Computed values

the calcium cobalt rhenium oxide Ca₂CoReO₆ (space group P2₁/c) was studied in r²SCAN+U, where its highest magnetic moment on any atom equals 2.57 μ_B, its μ$_{0M}$ equals 0.20 T and its lowest energy among non-FM spin configurations, referenced to FM equals 27 meV per magnetic atom.
AgCrF3 (space group C2/c) was studied in r²SCAN+U, where its average volume per atom equals 13.2 A^3/atom.